{"formula": "ordered W₀.₇₅Mo₀.₂₅Si₂", "sg": "P2/m", "xc": "DFT-LDA", "average DOS within approximately ±0.4 eV of the Fermi level [states/eV per atom]": 0.132}
{"formula": "Y₂TiAlN₄", "sg": "P4̄2m", "xc": "r2SCAN meta-GGA", "remark": "doubtful: it includes the strain energy of another functional's geometry", "mixing energy relative to Y₃AlN₄ and Ti₃AlN₄ in the P4̄3m structure [meV per atom]": 49.64}
{"formula": "Ba3Zr2SnO9", "sg": "P-3m1", "xc": "MACE-MPA-0 (machine-learned potential)", "incompressibility [GPa]": 143}
{"formula": "HfNbCN", "sg": "R3m", "case": "Zr-for-Hf substitution, 25% Zr doping", "xc": "r2SCAN meta-GGA", "a-axis length [Å]": 3.195, "c-axis length [Å]": 15.71, "average distance from the impurity site to the 6 nearest atoms [Å]": 2.287, "relative change in mean atomic volume [%]": 0.459}
{"formula": "ordered ZnS₀.₇₅Se₀.₂₅(0 1 0) surface", "sg": "Cm", "case": "slab thickness = 9.6 Å", "xc": "DFT (PBEsol)", "CBM depth below vacuum [eV]": 3.6}
{"formula": "Sc₄InAl₂GaN₈", "sg": "P2/m", "xc": "PET-OMAD-S (machine-learned potential)", "mean atomic volume [Å3/atom]": 10}
{"formula": "Hf₂TiS₆", "sg": "C2/m", "case": "sheet, 1 ML", "xc": "rev-vdW-DF2", "m_e* [m_e]": 0.49}
{"formula": "InSb3Se2Te4", "sg": "Cm", "case": "(010) surface, 8.4 Å film", "xc": "DFT (PBE)", "calculated E_g^dir [eV]": 1.111}
{"formula": "Co₂NiSi₆(1 0 0) surface", "sg": "I4/mmm", "case": "slab thickness = 5.6 Å", "xc": "DFT (PBEsol)", "workfunction [eV]": 4.9}
{"formula": "Li2ZnSi3", "sg": "Cm", "case": "As substituting for Si (next to 6 Li, 1 Si and 3 Zn), 1 in 12", "xc": "WC", "remark": "doubtful: it includes the strain energy of another functional's geometry", "ΔE_sub [eV]": -0.5}
{"formula": "InGaAlAs₃", "sg": "Pm", "xc": "r2SCAN+D3(BJ)", "m_e* [m_e]": 0.07}
{"formula": "Hf₅Al₂C₃", "sg": "R3̄m", "xc": "vdW-DF", "average DOS within approximately ±0.4 eV of the Fermi level [states/eV per atom]": 0.283}
{"formula": "VTiCN", "sg": "R3m", "case": "Fe-for-Ti substitution, 1 of 7 replaced", "xc": "DFT (PBEsol)", "remark": "doubtful", "cell spin magnetic moment [μ_B]": 2.689}
{"formula": "TiSnAs₂Te₂(1 0 0) surface", "sg": "Imm2", "case": "slab thickness = 7.3 Å", "xc": "DFT (PBE)", "surface formation energy [J m-2]": 0.2}
{"formula": "BaSeS(0 1 0) surface", "sg": "Cc", "case": "slab thickness = 9.6 Å", "xc": "DFT (PBEsol)", "surface formation energy [J m-2]": 0.6}
{"formula": "TaW(1 0 0) surface", "sg": "Cmmm", "case": "slab thickness = 4.9 Å", "xc": "r2SCAN meta-GGA", "average DOS within approximately ±0.2 eV of the Fermi level [states/eV per atom]": 1.234}